DFT results

Calculations on a neutral oxygen vacancy (V_O) (site 4 of 6) in Hf3ZrO8 (space group Amm2, no. 38) (24-atom supercell) with DFT-PBE yield a calculated largest energy gap near the Fermi level of 2.721 eV and a calculated gap between the highest occupied and lowest unoccupied levels of 1.243 eV.
Calculations on WVO4 (space group Cmmm, no. 65) with PET-OMat-S (machine-learned potential) (remark: doubtful: it relaxed to a cell whose proportions differ from the given one's by over 8%) yield a cell volume per atom of 11.5 A^3/atom.